DFT results

We ran HSE06 hybrid DFT on TlCuPdF5 [Imma, no. 74] and found that its maximum absolute local magnetic moment on Cu (atomic-sphere integration) is 0.83 μ_B. We ran HSE06 hybrid DFT on CoSnO3 [R3c] and found that its maximum absolute local magnetic moment on Co (atomic-sphere integration) is 2.59 μ_B.